Simulation summary

r2SCAN on HSE06 geometries run on AlN, Li on the Al site, charge 0, spin 1, about Cs symmetry, nucleus: Al with 4 N at 1.87 to 1.89 Å, 1.89 Å from the atom with the most spin, mean of 2 alike (remark: the isotropic part lacks core polarization) finished: isotropic ²⁷Al hyperfine coupling a = -13.5 MHz, axial ²⁷Al hyperfine coupling b (A∥ = a + 2b) = 0.46 MHz
PBEsol on HSE06 geometries run on α-Al2O3 (R-3c), Pd on Al's site, charge -1, spin 1, about C3 symmetry, nucleus: Al with 6 O at 1.81 to 1.99 Å, 3.56 Å from the atom with the most spin, mean of 3 alike (remark: the isotropic part lacks core polarization) finished: isotropic ²⁷Al hyperfine coupling a = 2.03 MHz, axial ²⁷Al hyperfine coupling b (A∥ = a + 2b) = 0.53 MHz
DFT-HSE06 run on HfZrO₄ (Pc, no. 7), Al–F defect pair (Al_Hf–F_O), polar orthorhombic phase, Hf and Zr in alternate (001) planes, charge +1, spin 1/2, on the O site with 2 Hf and 1 Zr at a mean 2.11 Å, about C1 symmetry, nucleus: Al with 5 O at 1.84 to 1.96 Å, part of the defect, 1.96 Å from the atom with the most spin (remark: a lower, rearranged state exists; the isotropic part lacks core polarization) finished: isotropic ²⁷Al hyperfine coupling a = -24.4 MHz, axial ²⁷Al hyperfine coupling b (A∥ = a + 2b) = 0.93 MHz